Computed values

crystal; symmetry; theory; remark; mixing energy relative to Lu6AsS4 and Lu6PS4 in the Cmcm structure [meV/atom]
orthorhombic Lu12AsPS8; Amm2, No. 38; SOGGA; doubtful: it includes the strain energy of another functional's geometry; 0.284